DFT results

r2SCAN+rVV10 gives Hg$_3$Cd$_8$CrTe$_{12}$ (space group P1) a shear modulus of 10 GPa and a modulus of elasticity in tension of 28 GPa.
r²SCAN gives Ca$_2$ScPt$_7$As$_3$ (space group I$\bar{4}$m2) a shear modulus of 48 GPa and a modulus of elasticity in tension of 129 GPa.
r²SCAN gives SrCo$_4$O$_8$ (space group R$\bar{3}$m) a shear modulus of 55 GPa and a modulus of elasticity in tension of 141 GPa.
r2SCAN+rVV10 gives K$_2$MgTe$_2$ (space group Ibam) a shear modulus of 8 GPa and a modulus of elasticity in tension of 21 GPa.
PBEsol predicts that VNi8 (space group I4/mmm) has a shear modulus of 103 GPa and a modulus of elasticity in tension of 270 GPa.
PBEsol gives Hf2Zr8ZnSb5 (space group I422) a shear modulus of 59 GPa and a modulus of elasticity in tension of 154 GPa.
r²SCAN predicts that RbGdMo$_2$O$_8$ (space group Pbcn) has a shear modulus of 15 GPa and a modulus of elasticity in tension of 40 GPa.
r²SCAN gives ZrAg2Si2 (space group I4/mmm) a shear modulus of 36 GPa and a modulus of elasticity in tension of 100 GPa.
r2SCAN+rVV10 gives antiperovskite Mn$_3$InN (space group Pm$\bar{3}$m) a shear modulus of 66 GPa and a modulus of elasticity in tension of 164 GPa.
r²SCAN predicts that Mg$_{16}$Hf$_7$NbO$_{32}$ (space group C2/m) has a shear modulus of 63 GPa and a modulus of elasticity in tension of 166 GPa.
r²SCAN predicts that CrPt5 (space group Cmmm) has a shear modulus of 80 GPa and a modulus of elasticity in tension of 216 GPa.
r²SCAN predicts that Sc3SnN (space group Pm-3m) has a shear modulus of 83 GPa and a modulus of elasticity in tension of 201 GPa.
r²SCAN predicts that Fe$_2$NiB (space group Pnma) has a shear modulus of 89 GPa and a modulus of elasticity in tension of 233 GPa.
r²SCAN gives Sc$_4$AgIn$_3$ (space group Im$\bar{3}$m) a shear modulus of 28 GPa and a modulus of elasticity in tension of 75 GPa.
r²SCAN gives Zn3Sn4VP16O48 (space group P2) a shear modulus of 27 GPa and a modulus of elasticity in tension of 60 GPa.
r2SCAN+rVV10 predicts that Rb$_2$LiTbCl$_6$ (space group Fm$\bar{3}$m) has a shear modulus of 15 GPa and a modulus of elasticity in tension of 37 GPa.